Simulation summary

anti-Ruddlesden-Popper Sr4Sb2O (+2.25% [100]/[001] shear strain) was studied in GGA-PBEsol, where its E_strained − E_unstrained equals 1.172 meV/atom and its shear stress σs equals 0.560 GPa.
ZnNi4Mn2Ge (C2/m) (uniaxially strained by -1.2% along [001]) was studied in MACE-MPA-0 (machine-learned potential), where its E_strained − E_unstrained equals 0.467 meV/atom and its axial stress under uniaxial loading (tensile positive) equals -1.018 GPa.
Within GGA-PBEsol, GaIn3N4 (P-43m) (+0.75% equibiaxial strain in (001)) is found to have an E_strained − E_unstrained of 0.661 meV/atom and a mean in-plane stress σ∥ (positive = tensile) of 1.105 GPa.
Within rev-vdW-DF2, MoW3Se4Te4 (P3m1) (under biaxial strain of -3% in the (0001) plane, other dimensions fixed) is found to have an E_strained − E_unstrained of 27.45 meV/atom and a mean in-plane stress σ∥ (positive = tensile) of -6.566 GPa.
Within GGA-PBE, Sn2SrSi2 (P-3m1) (uniaxially strained by +1.5% along [0001]) is found to have an E_strained − E_unstrained of 0.814 meV/atom and an axial stress under uniaxial loading (tensile positive) of 0.677 GPa.
Within GGA-PBE, K2As2SnS6 (P-3) (uniaxially strained by -0.75% along [11-20]) is found to have an E_strained − E_unstrained of 0.251 meV/atom and an axial stress under uniaxial loading (tensile positive) of -0.400 GPa.
Within MEAM (force field), Co5Cu (P-6m2) (+1.5% biaxial strain in the (0001) plane) is found to have an E_strained − E_unstrained of 5.163 meV/atom and a mean in-plane stress σ∥ (positive = tensile) of 4.756 GPa.
zinc blende GaSb (under biaxial strain of +2.4% in the (110) plane, other dimensions fixed) was studied in MACE-MPA-0+D3(BJ) (machine-learned potential), where its E_strained − E_unstrained equals 12.69 meV/atom and its mean in-plane stress σ∥ (positive = tensile) equals 2.805 GPa.
Within r2SCAN meta-GGA, AlGa3As4 (P3m1) (uniaxially strained by +3.6% along [0001]) is found to have an E_strained − E_unstrained of 13.34 meV/atom and an axial stress under uniaxial loading (tensile positive) of 5.193 GPa.
zinc blende InAs (F-43m) (-1% equibiaxial strain in (001)) was studied in GFN1-xTB (tight binding), where its E_strained − E_unstrained equals 0.749 meV/atom and its mean in-plane stress σ∥ (positive = tensile) equals -0.457 GPa.
Within SevenNet-l3i5 (machine-learned potential), BaSrRu2O6 (Amm2) (+1% biaxial strain in the (010) plane) is found to have an E_strained − E_unstrained of 2.244 meV/atom and a mean in-plane stress σ∥ (positive = tensile) of 2.697 GPa.
M'-TaYO4 (-0.8% equibiaxial strain in (001)) was studied in MACE-MPA-0 (machine-learned potential), where its E_strained − E_unstrained equals 1.113 meV/atom and its mean in-plane stress σ∥ (positive = tensile) equals -1.795 GPa.
Within GGA-PBE, beta-Si3N4 (under biaxial strain of +1.5% in the (0001) plane, other dimensions fixed) is found to have an E_strained − E_unstrained of 8.555 meV/atom and a mean in-plane stress σ∥ (positive = tensile) of 8.341 GPa.
CaF2 (Pmc2_1) (+2.25% [100]/[010] shear strain) was studied in PET-OMAD-S (machine-learned potential), where its E_strained − E_unstrained equals 0.427 meV/atom and its shear stress σs equals 0.388 GPa.
Within GFN1-xTB (tight binding), Sn7C (P-43m) (-4.5% equibiaxial strain in (001)) is found to have an E_strained − E_unstrained of -5.269 meV/atom and a mean in-plane stress σ∥ (positive = tensile) of 0.516 GPa.
Within SevenNet-0 (machine-learned potential), Ag2GaVTe4 (I-4) (+3% uniaxial strain along [001], other dimensions held) is found to have an E_strained − E_unstrained of 4.106 meV/atom and an axial stress under uniaxial loading (tensile positive) of 1.390 GPa.
berthierite (FeSb2S4) (uniaxially strained by -1.6% along [100]) was studied in r2SCAN meta-GGA (remark: doubtful), where its E_strained − E_unstrained equals 1.063 meV/atom and its axial stress under uniaxial loading (tensile positive) equals -1.052 GPa.
Tl2In2IClBr2 (P4mm) (-3.6% uniaxial strain along [110]) was studied in GGA-PBE, where its E_strained − E_unstrained equals 3.268 meV/atom and its axial stress under uniaxial loading (tensile positive) equals -0.827 GPa.
Within MACE-MPA-0 (machine-learned potential), Ti2HfPb3O9 (P-3m1) (-2% equibiaxial strain in (10-10)) is found to have an E_strained − E_unstrained of 8.521 meV/atom and a mean in-plane stress σ∥ (positive = tensile) of -5.317 GPa.
TiHfSrBaO6 (Pmmm) (+0.5% equibiaxial strain in (001)) was studied in PET-MAD-S 1.6+D3(BJ) (machine-learned potential), where its E_strained − E_unstrained equals 0.722 meV/atom and its mean in-plane stress σ∥ (positive = tensile) equals 1.733 GPa.
Ge2Sb2Te5 (Cm) (+2% equibiaxial strain in (001)) was studied in GGA-PBE (remark: doubtful), where its E_strained − E_unstrained equals 6.001 meV/atom.
Within optB88-vdW, 2H-ZnSe (-1% equibiaxial strain in (0001)) is found to have an E_strained − E_unstrained of 1.544 meV/atom and a mean in-plane stress σ∥ (positive = tensile) of -1.153 GPa.
Within SevenNet-0+D3(BJ) (machine-learned potential), Zn5HgS4Se2 (Cm) (+1.5% equibiaxial strain in (001)) is found to have an E_strained − E_unstrained of 3.477 meV/atom and a mean in-plane stress σ∥ (positive = tensile) of 1.697 GPa.
hexagonal La2O3 (P-3m1) (+0.75% biaxial strain in the (0001) plane) was studied in PET-OMAD-S (machine-learned potential) (remark: doubtful: it relaxed to a cell whose proportions differ from the given one's by over 8%), where its E_strained − E_unstrained equals 2.042 meV/atom and its mean in-plane stress σ∥ (positive = tensile) equals 2.603 GPa.